Computed values

PBEsol+D3 gives a neutral vacancy on the In sublattice (VIn) (next to 1 As, 2 P and 1 Sb) in In8P6AsSb (Amm2) (pure-element reservoirs, 32-atom supercell) (remark: doubtful: it includes the strain energy of another functional's geometry) a formation energy of 2.37 eV. hybrid DFT (HSE06) predicts that a slab cut parallel to the (11-20) plane of PdPtLa2 (thickness ≈ 8 Å, indexed as {110} in the underlying cubic cell, Gd substituted for the outermost La) has a maximum site-projected spin moment of 7.146 Bohr magnetons.